Computed values

compound & case & method & remark & core-level Zn 2p3/2 binding-energy shift (relative to the substrate's own line) [eV] \\
\hline
hydroxylated (0001) surface of wurtzite ZnO with 5.6 bridging OH groups per nm² & surface Zn atom (bonded to 4 O; 1.3 Å below the adsorbate-free surface's top heavy atom; one of 2 alike) beside intact adsorbed AlCl3, coverage 0.92 per nm² & HSE06 ΔSCF on r2SCAN+rVV10 geometries & its lab check passed, but had no case like this; the slab has an unscreened polarization field; partly dissociated, with a bond stretched by over 18%; the slab's own field lowers the top's lines by roughly 0.2 eV against the substrate's; at best metastable, as a reacted form is lower; a bond of the surface opens & 0.70 \\